DFT results

orthorhombic Pb<sub>5</sub>ZrTi<sub>4</sub>O<sub>15</sub> (No. 35) by the study of doping limits (r2SCAN, against HSE06's band edges) -> n-type doping limit below the conduction band minimum 0.83 eV, p-type doping limit above the VBM 0.50 eV
(331)-oriented cubic Rh<sub>2</sub>ZnSi surface (No. 225) by r2SCAN -> E<sub>vac</sub> − E<sub>F</sub> 4.68 eV
monoclinic LiSrGaN<sub>2</sub> (No. 12) by DD-r2SCANH with spin-orbit coupling -> computed E<sub>g</sub> 3.70 eV
trigonal Mg<sub>3</sub>SeS<sub>2</sub> (No. 164) by HSEsol -> cell volume per atom 18.1 Å^3/atom
orthorhombic CaYMg<sub>6</sub> (No. 38) by r2SCAN -> incompressibility 37 GPa
orthorhombic Dy<sub>4</sub>GeTe<sub>3</sub> (No. 65) by r2SCAN+rVV10 -> elongation of the equilibrium crystal habit 1.03, flatness of the Wulff construction 1.01, Wulff area ratio A<sub>hkl</sub>/A<sub>total</sub> for the dominant form 67 %, mean surface energy of the equilibrium morphology 0.73 J/m², energy of formation of a 5 nm nanocrystal -1.351 eV/atom, Wulff crystal sphericity 0.81
Ta2Cr3Si (P63/mmc), (21-30) surface, no spin by r2SCAN -> E<sub>vac</sub> − E<sub>F</sub> 4.06 eV
rhombohedral PbSn(BO<sub>3</sub>)<sub>2</sub> (No. 148) by r2SCAN, of the electrons alone, at long wavelengths -> index of refraction (n) 1.923, Δn 0.088
cubic Y<sub>3</sub>AlN (No. 221) by r2SCAN+rVV10 -> incompressibility 95 GPa
CaAl2Si2-type BaMg<sub>2</sub>As<sub>2</sub> (No. 164) by r2SCAN -> ΔE for the lowest-energy site swap of two unlike atoms 3.23 eV
trigonal AlGeTe<sub>3</sub> (No. 162) by r2SCAN+rVV10 -> shear modulus of elasticity 17 GPa, Young's modulus E 42 GPa
La2Th2Ir6O19 (C2) by r2SCAN (remark: the magnetic order is undecided) -> magnetization M 0.21 Bohr magnetons per atom